Computed values

Calculations on Ba2YNbO6 (barium yttrium niobate) in I4/m, no. 87 with r²SCAN yield an electron density of states mass of 4.3 m_e, an effective density of conduction states at 300 K of 2.2e+20 per cm³, a distance to the next conduction band of 0.00 eV, a hole mass of 2.6 m_e, a hole density of states mass of 10 m_e and an effective density of valence states at 300 K of 8e+20 per cm³.
With r²SCAN, we obtain for CaBi2RhO6 in P21/c a resistivity times mean free path along worst axis of 141 ×10⁻¹⁶ Ω m² and a spin polarisation of current of -100 %.
Calculations on SiTe (silicon monotelluride) in Cm, no. 8 with r2SCAN+rVV10 yield a gap slope with pressure of 27.5 meV/GPa, a theoretical gap slope with log volume of -0.47 eV, a theoretical least direct gap slope with log volume of 1.16 eV and a hydrostatic bulk modulus of 16.9 GPa.
Calculations on VAlIn2O6 in R3, no. 146 with HSE yield a theoretical band gap of 2.50 eV.
With r²SCAN, we obtain for Ga5Mo in P6_322, no. 182 a reflectance (450 nm) of 60 %, a reflectance (550 nm) of 57 %, a reflectance (633 nm) of 57 % and a reflectance (650 nm) of 57 %.
With r²SCAN, we obtain for Ca2Ag3F7 in Cmc21 a theoretical band gap of 1.86 eV.
With r2SCAN+rVV10, we obtain for PtCs2I4 in I4/mmm, no. 139 a mean electron mass of 0.71 m_e.
Calculations on BiBa2RbO in P4/mmm, no. 123 with r2SCAN+rVV10 shifted to the HSE06 gap yield a theoretical onset above band gap of 0.25 eV, an onset of direct absorption at 10 per μm of 1.90 eV, a direct absorption at 589 nm of 15 per μm and an efficiency of an ideal solar cell 0.5 μm thick by direct absorption of 13.3 %.
With r²SCAN, we obtain for La12MgCo6 in Im-3 a nearest neighbours (Co–Co) of 2.26 Å, a nearest neighbours (La–Co) of 2.78 Å and a nearest neighbours (La–Mg) of 3.77 Å.
Calculations on Rh2Ba2Si in C2/c, no. 15 with r²SCAN yield an interband ε2 (0.5 eV) of 36, an interband ε2 (0.75 eV) of 23, an interband ε2 (1 eV) of 26, an interband ε2 (1.25 eV) of 21, an interband ε2 (1.5 eV) of 17 and an interband ε2 (2 eV) of 15.
Calculations on CrZrB4 in Pbam, no. 55 with r²SCAN yield a shear modulus of 221 GPa, a Young's modulus of 511 GPa, a Poisson ratio of 0.16, a density of 5.70 g/cm³, a hydrostatic bulk modulus of 246 GPa and a universal anisotropy index of 0.07.
With HSE, we obtain for AgRb5O2S in P4/mmm, no. 123 a theoretical band gap of 2.60 eV.
With r²SCAN, we obtain for Pt2Pd4La2Si in I4/mmm, no. 139 a states at Fermi level with spin-orbit coupling of 0.40 per eV per atom.
Calculations on Na8Si7O18 in R-3m, no. 166 with HSE yield a theoretical band gap of 6.50 eV.
Calculations on Rh2FeLa8 in C2/m, no. 12 with r²SCAN yield a nearest neighbours (La–Fe) of 2.61 Å and a nearest neighbours (La–Rh) of 2.62 Å.
With r²SCAN, we obtain for Cr3S4-type tricobalt tetraselenide an absorption of a small sphere in water (400 to 700 nm) of 17 μm²/μm³ and an absorption of a small sphere in water (700 to 1350 nm) of 4.8 μm²/μm³.
Calculations on Na2YMnO4 in C2/c with r2SCAN+U shifted to the HSE06 gap yield a refractive index at 589 nm (perpendicular to the ab plane) of 1.81, a refractive index at 589 nm (along b) of 1.96 and a refractive index at 589 nm (along a) of 2.01.
With r²SCAN, we obtain for Hf5Sb in C2/m, no. 12 a mean Bader basin volume (Hf) of 20.5 Å³ and a mean Bader basin volume (Sb) of 29.3 Å³.
Calculations on Mn3Mo2Si in P6_3/mmc, no. 194 with r²SCAN yield an electrons per atom (filled shells, Mo 4d) of 5.3, a band centre from the Fermi level (filled shells, Mo 4d) of -2.40 eV, an electrons per atom (filled shells, Mn 3d) of 5.8, a band centre from the Fermi level (filled shells, Mn 3d) of -2.41 eV, an electrons per atom (filled shells, Si 3p) of 3.1 and a band centre from the Fermi level (filled shells, Si 3p) of -4.21 eV.
With r²SCAN, we obtain for SnZrS2 in P6_3/mmc, no. 194 a unscreened plasma energy of free electrons of 4.05 eV, a least unscreened plasma energy over polarisations of 2.27 eV, a lowest plasmon of 18.48 eV, a sunlight absorbed by an opaque piece of 53 %, a daylight through a 10 nm film of 50 % and a width of hyperbolic range of 0.00 eV.
With r2SCAN+rVV10 shifted to the HSE06 gap, we obtain for C24H30Cl2N6Pd in P-1, no. 2 an onset of direct absorption at 1 per μm of 4.87 eV, a theoretical onset above band gap of 0.44 eV, an onset of direct absorption at 10 per μm of 5.23 eV, a direct absorption at 589 nm of 0.00 per μm and an efficiency of an ideal solar cell 0.5 μm thick by direct absorption of 0.0 %.
Calculations on CsAlH4 (cesium tetrahydroaluminate) in Pnma, no. 62 with HSE yield a theoretical band gap of 6.21 eV.
With r2SCAN+rVV10 shifted to the HSE06 gap, we obtain for TlPbI3 (thallium lead triiodide) in Cmcm, no. 63 an onset of direct absorption at 1 per μm of 3.11 eV, a theoretical onset above band gap of 0.36 eV, an onset of direct absorption at 10 per μm of 3.40 eV, a direct absorption at 589 nm of 0.00 per μm and an efficiency of an ideal solar cell 0.5 μm thick by direct absorption of 4.1 %.
Calculations on AuRu2La6 in C2/m, no. 12 with r²SCAN yield a states at Fermi level with spin-orbit coupling of 0.90 per eV per atom.